DFT results

Within HSE06 on r2SCAN geometries, a Zn atom (bonded to 4 O at 1.86 to 2.35 Å) in amorphous Ga-Zn oxide (Ga:Zn = 5:1) (defect-free, quenched sample 7) (remark: such values missed their lab check; a learned potential made the glass) is found to have a quadrupole coupling C_Q of ⁶⁷Zn of 45.3 MHz.
Within HSE06 on r2SCAN geometries, a Zn atom (bonded to 4 O; 3.84 Å from the defect) at an O vacancy holding one H (charge +1; as H on metal; the missing O was bonded to 3 In and 1 Zn; nearest metals In at 2.0 Å, Zn at 2.3 Å, In at 2.4 Å, In at 2.5 Å and Zn at 2.8 Å) in amorphous indium gallium zinc oxide with an atomic ratio of In:Ga:Zn = 2:1:3 (remark: such values missed their lab check; a learned potential made the glass) is found to have a quadrupole coupling C_Q of ⁶⁷Zn of 44.0 MHz.
A Zn atom (bonded to 4 O; 3.73 Å from the defect) at an O vacancy with one H 4.4 Å away (charge +1; as H on metal; the missing O was bonded to 2 Ga and 1 Zn; the metals nearest to the vacant site are Ga at 1.8 Å, Ga at 2.0 Å, Zn at 2.7 Å, Zn at 2.9 Å and Zn at 3.2 Å) in amorphous InGaZnO4 generated with a cooling rate of 3 K/ps was studied in HSE06 on r2SCAN geometries (remark: such values missed their lab check; a learned potential made the glass), where its quadrupole coupling C_Q of ⁶⁷Zn equals -22.9 MHz.
A Zn atom (bonded to 4 O; 3.33 Å from the defect) at an O vacancy holding one H (charge -1; as H on metal; the missing O was bonded to 1 Ga and 3 Zn; nearest metals Zn at 1.6 Å, Zn at 2.2 Å, Zn at 2.2 Å, Ga at 2.3 Å and Zn at 3.3 Å) in amorphous gallium zinc oxide with an atomic Ga:Zn ratio of 1:5 was studied in HSE06 on r2SCAN geometries (remark: such values missed their lab check; a learned potential made the glass; it may ionize in a larger cell; metals trap two of the electrons, and in HSE06 such forms are almost never as stable as charge +1), where its quadrupole coupling C_Q of ⁶⁷Zn equals 26.2 MHz.
A Zn atom (bonded to 4 O; 3.31 Å from the defect) at interstitial H (charge -1; as a hydroxyl; nearest metals Ga at 2.4 Å, Zn at 2.6 Å, Zn at 2.7 Å, Zn at 3.1 Å and Ga at 3.2 Å) in amorphous gallium zinc oxide with an atomic Ga:Zn ratio of 2:1 was studied in LAK on r2SCAN geometries (remark: such values missed their lab check; a learned potential made the glass; metals trap two of the electrons), where its quadrupole coupling C_Q of ⁶⁷Zn equals -30.1 MHz.
Within HSE06 on r2SCAN geometries, a Zn atom (bonded to 4 O; 3.79 Å from the defect) at an O vacancy (charge +2; the missing O was bonded to 1 In and 3 Zn; nearest metals Zn at 2.2 Å, Zn at 2.2 Å, Zn at 2.3 Å, In at 2.4 Å and Zn at 3.0 Å) in amorphous In-Ga-Zn oxide (In:Ga:Zn = 1:3:6) (remark: such values missed their lab check; a learned potential made the glass; includes a lasting rearrangement of the glass) is found to have a quadrupole coupling C_Q of ⁶⁷Zn of 25.7 MHz.
Within HSE06 on r2SCAN geometries, a Zn atom (neighbours O at 1.91, 2.04 and 2.16 Å; H at 1.65 Å; nearest metal Zn at 2.76 Å; 1.65 Å from the defect) at an O vacancy with one H 2.1 Å away (charge -1; as H on metal; the missing O was bonded to 1 Ga and 2 Zn; the metals nearest to the vacant site are Ga at 1.5 Å, Zn at 1.6 Å, Zn at 1.9 Å, Ga at 3.3 Å and Zn at 3.4 Å) in amorphous indium gallium zinc oxide with an atomic ratio of In:Ga:Zn = 1:1:4 (remark: such values missed their lab check; a learned potential made the glass; it may ionize in a larger cell; metals trap two of the electrons, and in HSE06 such forms are almost never as stable as charge +1) is found to have a quadrupole coupling C_Q of ⁶⁷Zn of 30.0 MHz and a field-gradient asymmetry η of 0.35.
Within LAK on r2SCAN geometries, a Zn atom (bonded to 4 O; 3.45 Å from the defect) at interstitial H (charge +1; as a hydroxyl; nearest metals In at 2.6 Å, In at 2.7 Å, In at 2.7 Å, In at 2.8 Å and In at 2.9 Å) in amorphous In-Zn oxide (In:Zn = 1:1) (remark: such values missed their lab check; a learned potential made the glass) is found to have a quadrupole coupling C_Q of ⁶⁷Zn of 18.1 MHz.
A Zn atom (bonded to 4 O; 3.84 Å from the defect) at an O vacancy (charge 0; the missing O was bonded to 3 In and 1 Zn; nearest metals In at 2.1 Å, Zn at 2.1 Å, In at 2.1 Å, In at 2.4 Å and In at 3.8 Å) in amorphous In-Zn oxide (In:Zn = 5:1) was studied in HSE06 on r2SCAN geometries (remark: such values missed their lab check; a learned potential made the glass; it may ionize in a larger cell), where its quadrupole coupling C_Q of ⁶⁷Zn equals -22.9 MHz.
Within LAK on r2SCAN geometries, a Zn atom (bonded to 4 O; 3.99 Å from the defect) at interstitial H (charge -1; as H on metal; nearest metals Zn at 1.6 Å, In at 1.8 Å, Zn at 2.3 Å, Zn at 3.3 Å and In at 3.4 Å) in amorphous indium zinc oxide with an atomic In:Zn ratio of 1:2 (remark: such values missed their lab check; a learned potential made the glass; usually not the lowest form at this charge) is found to have a quadrupole coupling C_Q of ⁶⁷Zn of 22.3 MHz.
Within HSE06 on r2SCAN geometries, a Zn atom (bonded to 4 O; 3.96 Å from the defect) at an O vacancy holding one H (charge -1; as H on metal; the missing O was bonded to 1 Ga and 3 Zn; nearest metals Ga at 1.7 Å, Zn at 1.9 Å, Zn at 2.1 Å, Zn at 2.3 Å and Ga at 3.5 Å) in amorphous Ga-Zn oxide (Ga:Zn = 1:2) (remark: such values missed their lab check; a learned potential made the glass; metals trap two of the electrons, and in HSE06 such forms are almost never as stable as charge +1) is found to have a quadrupole coupling C_Q of ⁶⁷Zn of 15.6 MHz.
Within DFT-r2SCAN, a Zn atom (bonded to 4 O; 2.86 Å from the defect) at an O vacancy (charge +2; the missing O was bonded to 3 In; nearest metals In at 2.3 Å, In at 2.7 Å, In at 2.8 Å, Zn at 2.9 Å and Zn at 3.0 Å) in amorphous indium zinc oxide with an atomic In:Zn ratio of 2:1 (remark: such values missed their lab check; a learned potential made the glass; includes a lasting rearrangement of the glass) is found to have a quadrupole coupling C_Q of ⁶⁷Zn of -20.1 MHz and a field-gradient asymmetry η of 0.70.
A Zn atom (bonded to 4 O at 1.87 to 2.09 Å) in amorphous In-Zn oxide (In:Zn = 1:3) (defect-free, quenched sample 6) was studied in DFT-r2SCAN (remark: such values missed their lab check; a learned potential made the glass), where its quadrupole coupling C_Q of ⁶⁷Zn equals -22.6 MHz and its field-gradient asymmetry η equals 0.35.
Within DFT-r2SCAN, a Zn atom (bonded to 3 O; to 4 O without the defect; 1.78 Å from the defect) at an O vacancy (charge 0; the missing O was bonded to 1 In, 1 Ga and 2 Zn; nearest metals In at 1.5 Å, Zn at 1.8 Å, Ga at 2.0 Å, Zn at 2.5 Å and Ga at 3.6 Å) in amorphous In-Ga-Zn oxide (In:Ga:Zn = 1:3:2) (remark: such values missed their lab check; a learned potential made the glass) is found to have a quadrupole coupling C_Q of ⁶⁷Zn of -13.5 MHz and a field-gradient asymmetry η of 0.27.
Within DFT-r2SCAN, a Zn atom (bonded to 3 O at 1.89 to 1.93 Å) in amorphous indium zinc oxide with an atomic In:Zn ratio of 1:5 (defect-free, quenched sample 6) (remark: such values missed their lab check; a learned potential made the glass) is found to have a quadrupole coupling C_Q of ⁶⁷Zn of 50.9 MHz and a field-gradient asymmetry η of 0.17.
Within LAK on r2SCAN geometries, a Zn atom (bonded to 4 O; to 5 O without the defect; 3.54 Å from the defect) at interstitial H (charge -1; as H on metal; nearest metals Zn at 1.6 Å, In at 1.9 Å, In at 2.8 Å, Ga at 3.1 Å and In at 3.4 Å) in amorphous indium gallium zinc oxide with an atomic ratio of In:Ga:Zn = 3:2:1 (remark: such values missed their lab check; a learned potential made the glass; usually not the lowest form at this charge; includes a lasting rearrangement of the glass) is found to have a quadrupole coupling C_Q of ⁶⁷Zn of 20.5 MHz.
A Zn atom (bonded to 4 O; 2.95 Å from the defect) at an O vacancy (charge +2; the missing O was bonded to 3 Ga; nearest metals Ga at 1.8 Å, Ga at 2.2 Å, Ga at 2.5 Å, Zn at 2.9 Å and Zn at 3.8 Å) in amorphous gallium zinc oxide with an atomic Ga:Zn ratio of 1:1 was studied in HSE06 on r2SCAN geometries (remark: such values missed their lab check; a learned potential made the glass; includes a lasting rearrangement of the glass), where its quadrupole coupling C_Q of ⁶⁷Zn equals -24.8 MHz.
A Zn atom (bonded to 5 O; 2.61 Å from the defect) at interstitial H (charge +1; as a hydroxyl; nearest metals Zn at 2.4 Å, Ga at 2.6 Å, Zn at 2.6 Å, Zn at 2.7 Å and In at 2.8 Å) in amorphous indium gallium zinc oxide with an atomic ratio of In:Ga:Zn = 5:1:6 was studied in HSE06 on r2SCAN geometries (remark: such values missed their lab check; a learned potential made the glass; the sign means little, as η is near 1), where its quadrupole coupling C_Q of ⁶⁷Zn equals -18.4 MHz.
A Zn atom (bonded to 4 O; 3.48 Å from the defect) at an O vacancy holding one H (charge +1; as H on metal; the missing O was bonded to 2 Ga and 1 Zn; nearest metals Ga at 1.7 Å, Ga at 1.7 Å, Zn at 2.6 Å, Ga at 3.5 Å and Zn at 3.5 Å) in amorphous indium gallium zinc oxide with an atomic ratio of In:Ga:Zn = 2:3:1 was studied in LAK on r2SCAN geometries (remark: such values missed their lab check; a learned potential made the glass; includes a lasting rearrangement of the glass), where its quadrupole coupling C_Q of ⁶⁷Zn equals 12.2 MHz.
A Zn atom (bonded to 4 O; to 3 O without the defect; 2.40 Å from the defect) at interstitial H (charge -1; as a hydroxyl; nearest metals Zn at 2.4 Å, Zn at 2.4 Å, Ga at 2.8 Å, In at 2.9 Å and Ga at 3.0 Å) in amorphous indium gallium zinc oxide with an atomic ratio of In:Ga:Zn = 2:1:1 was studied in DFT-r2SCAN (remark: such values missed their lab check; a learned potential made the glass; it may ionize in a larger cell; metals trap two of the electrons, and in HSE06 such forms are almost never as stable as charge +1; the sign means little, as η is near 1), where its quadrupole coupling C_Q of ⁶⁷Zn equals 26.0 MHz and its field-gradient asymmetry η equals 0.92.
A Zn atom (bonded to 4 O; 3.23 Å from the defect) at an O vacancy (charge +2; the missing O was bonded to 2 In and 1 Zn; nearest metals In at 2.3 Å, Zn at 2.6 Å, Zn at 2.8 Å, In at 2.9 Å and Zn at 3.2 Å) in amorphous indium gallium zinc oxide with an atomic ratio of In:Ga:Zn = 2:1:2 was studied in HSE06 on r2SCAN geometries (remark: such values missed their lab check; a learned potential made the glass), where its quadrupole coupling C_Q of ⁶⁷Zn equals -20.6 MHz.